DFT results

Q: What does DFT (r2SCAN) give for Hf2Mn3Fe (R-3m) (+2.25% biaxial strain in the (10-10) plane)?
A: The total magnetic moment per atom is 0.79 μB per atom.

Task: estimate the TPSS result for Heusler Co2MnSi.
Answer: total magnetic moment per atom 1.25 μB per atom
Measurements on it find a saturation moment per atom of 1.27 μB (full-Heusler, bulk).

Task: estimate the hybrid DFT (HSE06) result for MnNiGe (P63/mmc).
Answer: total magnetic moment per atom 1.35 μB per atom

Q: What does DFT (LDA) give for Mo3S2Se4Te2Ti (P3m1)?
A: The total magnetic moment per atom is 0.00 μB per atom.